Calculated properties

Crystal; Space group; System; measured; Functional; Remark; Result
BaSrZr2O6; Fm-3m; -; -; DFT-LDA; -; direction-averaged hole mass mh (harmonic mean) 1.210 m₀
GaAlS3; Cm; -; -; PBE+D3(BJ); doubtful; direction-averaged hole mass mh (harmonic mean) 1.092 m₀
InGaAlN3; P3m1; -; -; GGA-PBEsol; doubtful; direction-averaged hole mass mh (harmonic mean) 0.380 m₀
ordered MgSn0.5Si0.5N2; I-4; -; -; DFT-LDA; -; "direction-averaged hole mass mh (harmonic mean) 1.066 m₀; Voigt–Reuss–Hill shear modulus 79.80 GPa; Young's modulus (Voigt–Reuss–Hill average) 205.5 GPa; C11 236.9 GPa; C12 111.9 GPa"
GaP; R-3m; -; GaP (F-43m): hole mass = 0.6 m_e (single value); revPBE+D3(BJ); -; direction-averaged hole mass mh (harmonic mean) 0.231 m₀
GeAl2HfO6; P4/mmm; -; -; WC; -; direction-averaged hole mass mh (harmonic mean) 2.173 m₀
TaNbO5; P2/m; +2.25% shear strain between [001] and [010]; -; GGA-PBEsol; -; "direction-averaged hole mass mh (harmonic mean) 1.736 m₀; strain energy -0.085 meV/atom; tangential stress 0.885 GPa"
ordered Mg0.5Zn0.5SnO2; P4/nmm; -; -; PBE+D3(BJ); -; direction-averaged hole mass mh (harmonic mean) 0.694 m₀